Compound	Case	Method	Mean bond length ⟨d(Zr–Cl)⟩ [Å]	Mean bond length ⟨d(Zr–N)⟩ [Å]	min. intermol. C-H dist. [Å]	Shortest intermolecular hydrogen–hydrogen contact distance [Å]	Shortest intermolecular carbon–carbon contact distance [Å]
solid Zr2(hmds)2(NMe2)4Cl2	molecular crystal, space group C2/c, 2 formula units per primitive cell	rev-vdW-DF2	2.690	2.062	2.79	2.25	3.67